Simulation summary

With RPBE, we obtain for F grain-boundary diffusion in the (101̄1)[12̄10] symmetric tilt GB of HCP Ru (remark: the same calculation in r2SCAN missed its lab check) a F_Ru–V_Ru pair migration barrier along [12̄10] of 2.36 eV, a F_Ru–V_Ru pair migration barrier along [101̄2̄] of 2.87 eV, an Em of interstitial F along [12̄10] of 0.42 eV and an Em of interstitial F along [101̄2̄] of 1.62 eV.